With PET-MAD-S 1.6+D3(BJ) (machine-learned potential), we obtain for Ga3PAs2 (P3m1) (lattice parameters set to In3PAs2 values) a G_VRH of 32.97 GPa, a Young's modulus E in the Hill approximation of 68.72 GPa, a c11 of 70.86 GPa, a c12 of 3.67 GPa, a c13 of 0.52 GPa and a c33 of 74.09 GPa.

Calculations on SiC (R-3m) with PBEsol yield a G_VRH of 160.8 GPa, a Young's modulus E in the Hill approximation of 380.1 GPa, a c11 of 468.4 GPa, a c12 of 80.34 GPa and a c13 of 48.03 GPa. When SiC (α, P63mc) is measured, the shear modulus is 191 GPa (polycrystal, dynamic resonance) and the Young's modulus is 450 GPa (pressureless-sintered dense commercial ceramic).

With PET-OMat-S (machine-learned potential), we obtain for LuPtCu4 (F-43m) a G_VRH of 46.96 GPa, a Young's modulus E in the Hill approximation of 126.3 GPa, a c11 of 195.6 GPa, a c12 of 105.5 GPa and a c44 of 48.25 GPa.

With PET-MAD-S 1.6 (machine-learned potential), we obtain for HgPbS2 (P4/mmm) a G_VRH of 24.68 GPa, a Young's modulus E in the Hill approximation of 65.33 GPa, a c11 of 95.52 GPa, a c12 of 52.94 GPa, a c13 of 38.55 GPa and a c33 of 104.7 GPa.

With MACE-MPA-0 (machine-learned potential), we obtain for MgCu2Zn2O5 (R3m) a G_VRH of 29.79 GPa, a Young's modulus E in the Hill approximation of 82.66 GPa, a c11 of 182.6 GPa, a c12 of 106.7 GPa, a c13 of 82.64 GPa and a c33 of 190.6 GPa.

With PBEsol, we obtain for zinc-blende Si0.5Ge0.5 a G_VRH of 57.44 GPa, a Young's modulus E in the Hill approximation of 139.3 GPa, a c11 of 138.0 GPa, a c12 of 52.34 GPa and a c44 of 69.89 GPa.

Calculations on ScTi6Mo (P-6m2) with PET-OMAD-S (machine-learned potential) yield a G_VRH of 27.39 GPa, a Young's modulus E in the Hill approximation of 76.40 GPa, a c11 of 157.9 GPa, a c12 of 107.5 GPa, a c13 of 93.97 GPa and a c33 of 181.1 GPa.

Calculations on Al3InN4 (I4/mmm) with PET-OMAD-S (machine-learned potential) yield a G_VRH of 154.6 GPa, a Young's modulus E in the Hill approximation of 379.0 GPa, a c11 of 356.0 GPa, a c12 of 160.0 GPa, a c13 of 161.0 GPa and a c33 of 398.5 GPa.